Calculated properties

DFT-r2SCAN gives LaMn4Si4Y (P4/mmm) a volumetric mass density of 5.26 g/cc, an E_hull (compound itself excluded from the hull) of 4 meV/atom, a cohesive energy Ec of 4.59 eV atom⁻¹ and a density of states at the Fermi level of 0.53 per eV per atom. DFT-r2SCAN gives ClCo2Sm2 (R-3m) (remark: 4f moments left out; the magnetic order is undecided) a maximum atomic magnetic moment μ_max of 1.63 μB, a Js of 0.00 T, a Fermi-level spin polarization magnitude of 0.00 % and a magnetic energy difference ΔE = E_other − EFM (lowest-energy other order) of -3 meV per magnetic atom. DFT-r2SCAN predicts that niobium subcarbide (Nb2C) (P-3m1) has an average volume per atom of 14.1 Å³/atom. DFT-r2SCAN predicts that the (210) surface of MnSiZr (Pnma) has a surface energy γ of 1.89 J m⁻². DFT-PBEsol gives the (10-10) surface of AlCNb2 MAX phase an E_vac − EF of 4.16 eV. the study of a defect (r2SCAN, against HSE06's band edges) predicts that a Mn-on-P substitution (Mn_P) in beryllium diphosphide (BeP2) (C2/c) has a ΔEf of the defect at midgap under optimal growth conditions for its formation of 2.70 eV. DFT-HSE06 gives triclinic bismuth orthotantalate a heat of formation of -2.25 eV atom⁻¹. DFT-r2SCAN gives the (11-2) surface of Ga4Mn3 (C2/m) a non-dissociative H2O adsorption energy with the r2SCAN functional of -0.64 eV. DFT-r2SCAN gives BiCu3S4 (I-42m) a shear modulus of 19 GPa and an E-modulus of 54 GPa. DFT-r2SCAN gives IrMoSi (Pnma) a maximum atomic magnetic moment μ_max of 0.61 μB, a Js of 0.00 T, a Fermi-level spin polarization magnitude of 0.00 % and a magnetic energy difference ΔE = E_other − EFM (lowest-energy other order) of -10 meV per magnetic atom. DFT-r2SCAN predicts that ZrPd3 (Pm-3m) has a volumetric mass density of 10.66 g/cc, an E_hull (compound itself excluded from the hull) of 27 meV/atom, a cohesive energy Ec of 5.32 eV atom⁻¹ and a density of states at the Fermi level of 0.25 per eV per atom. DFT-r2SCAN predicts that O in an interstitial position (O_i) in alpha-pentatantalum trisilicide (I4/mcm) has a binding energy of a single interstitial O atom of 2.25 eV, an excess volume of the cell with one added O atom over the pristine cell of 7.1 Å3 and a net cell magnetic moment change ΔM for one added O atom of 0.00 μB. DFT-r2SCAN gives Cu2KS4V (Ama2) a compression modulus of 26 GPa. DFT-r2SCAN predicts that LaN3V (P1) has a heat of formation of -1.25 eV atom⁻¹. DFT-r2SCAN predicts that La2N2S (C2/c) has a magnetic moment per atom of 0.00 μ_B/atom. r2SCAN+U with 2.6 eV on Fe gives spinel iron(II) orthogermanate (u: Fe 2.6) a η_OER of 0.59 V, a ΔG(OH* → O*) of 1.82 eV and an OH adsorption free energy of 0.39 eV.